DFT results

## SrPd2Ge (space group Pnma)
DFT (r2SCAN) results
absolute value of the nuclear quadrupole coupling constant of palladium: 111 MHz
highest zero-field quadrupole resonance frequency of the Pd nuclei: 30.6 MHz
electric field gradient Vzz at Ge: 4.83 ×10²¹ V/m²
η of the EFG at Ge: 0.36
absolute value of the nuclear quadrupole coupling constant of germanium: 22.9 MHz
highest zero-field quadrupole resonance frequency of the Ge nuclei: 3.78 MHz

## Sr₂ScHfAs₄ (space group P2/m, #10)
r2SCAN+rVV10 results
absolute value of the nuclear quadrupole coupling constant of hafnium: 239 MHz
highest zero-field quadrupole resonance frequency of the Hf nuclei: 46.9 MHz

## ScCuP₂ (space group Fmm2, #42)
DFT (r2SCAN) results
absolute value of the nuclear quadrupole coupling constant of copper: 4.96 MHz
highest zero-field quadrupole resonance frequency of the Cu nuclei: 2.48 MHz

## SrPuN₂ (space group P6₃/mmc, #194)
DFT (r2SCAN) results
absolute value of the nuclear quadrupole coupling constant of nitrogen: 0.627 MHz
highest zero-field quadrupole resonance frequency of the N nuclei: 0.470 MHz

## BaGa₂O₃S (space group Imm2, #44)
DFT (r2SCAN) results
absolute value of the nuclear quadrupole coupling constant of sulfur: 14.7 MHz
highest zero-field quadrupole resonance frequency of the S nuclei: 8.07 MHz

## RbKSn2Bi2 (space group P3m1)
r2SCAN+rVV10 results
absolute value of the nuclear quadrupole coupling constant of potassium: 0.759 MHz
highest zero-field quadrupole resonance frequency of the K nuclei: 0.379 MHz

## SrMo(PO₄)₂ (space group P1̄, #2)
r2SCAN+U results
absolute value of the nuclear quadrupole coupling constant of molybdenum: 4.77 MHz
highest zero-field quadrupole resonance frequency of the Mo nuclei: 1.40 MHz

## La₆Ge₂Se₃S (space group C2/m, #12)
r2SCAN+rVV10 results
absolute value of the nuclear quadrupole coupling constant of sulfur: 1.97 MHz
highest zero-field quadrupole resonance frequency of the S nuclei: 0.997 MHz

## PrGa2Al2 (space group I4/mmm)
DFT (r2SCAN) results
absolute value of the nuclear quadrupole coupling constant of aluminum: 3.71 MHz
highest zero-field quadrupole resonance frequency of the Al nuclei: 1.11 MHz

## RbEuSb (space group P4/nmm, #129)
r2SCAN+rVV10 results
absolute value of the nuclear quadrupole coupling constant of europium: 98.2 MHz
highest zero-field quadrupole resonance frequency of the Eu nuclei: 29.4 MHz
electric field gradient Vzz at Sb: 5.23 ×10²¹ V/m²
η of the EFG at Sb: 0.00
absolute value of the nuclear quadrupole coupling constant of antimony: 68.6 MHz
highest zero-field quadrupole resonance frequency of the Sb nuclei: 20.6 MHz

## TlCaMnBr₆ (space group P3̄, #147)
r2SCAN+U+rVV10 results
absolute value of the nuclear quadrupole coupling constant of manganese: 13.5 MHz
highest zero-field quadrupole resonance frequency of the Mn nuclei: 4.04 MHz

## NbV₂Co₉ (space group P4/mmm, #123)
DFT (r2SCAN) results
absolute value of the nuclear quadrupole coupling constant of vanadium: 0.253 MHz
highest zero-field quadrupole resonance frequency of the V nuclei: 0.054 MHz

## Cs₂Bi₂PaTe₆ (space group C2/m, #12)
r2SCAN+rVV10 results
absolute value of the nuclear quadrupole coupling constant of bismuth: 65.0 MHz
highest zero-field quadrupole resonance frequency of the Bi nuclei: 10.7 MHz

## HfNi₂Si₂ (space group I4/mmm, #139)
DFT (r2SCAN) results
absolute value of the nuclear quadrupole coupling constant of nickel: 2.89 MHz
highest zero-field quadrupole resonance frequency of the Ni nuclei: 1.44 MHz
electric field gradient Vzz at Si: 0.83 ×10²¹ V/m²
η of the EFG at Si: 0.00

## Rb2CuCl3F (space group Amm2)
r2SCAN+U+rVV10 results
absolute value of the nuclear quadrupole coupling constant of copper: 40.1 MHz
highest zero-field quadrupole resonance frequency of the Cu nuclei: 20.3 MHz
electric field gradient Vzz at F: 9.50 ×10²¹ V/m²
η of the EFG at F: 0.43

## La₂NiRh₃As₄ (space group P4̄m2, #115)
DFT (r2SCAN) results
absolute value of the nuclear quadrupole coupling constant of nickel: 1.59 MHz
highest zero-field quadrupole resonance frequency of the Ni nuclei: 0.797 MHz